Computed values

[PBEsol] Mg-Zr co-doped wurtzite AlN with 8.33% Mg and 8.33% Zr on the cation sites, (0001) film, in-plane biaxial strain -3%, a single quasi-random Al40Mg4Zr4N48 configuration (remark: not checked against measurements): lattice constant a = 3.087 Å, lattice constant c = 5.122 Å
[LAK + Boltzmann transport with a constant relaxation time] A7 P (R-3m, rhombohedral), structure optimized with r2SCAN (remark: the same calculation in r2SCAN missed its lab check on Hall coefficients for a constant mean free path; without dispersion, so weakly bound layers or chains may lie too far apart; the mean Hall coefficient's sign depends on the scattering that is assumed): ordinary weak-field Hall coefficient at 295 K (negative if electron-like) (field along a) = 40.8 ×10⁻¹⁰ m³/C, ordinary weak-field Hall coefficient at 295 K (negative if electron-like) (field along c) = 10.0 ×10⁻¹⁰ m³/C, ordinary weak-field Hall coefficient at 295 K (negative if electron-like) (averaged over directions) = 30.5 ×10⁻¹⁰ m³/C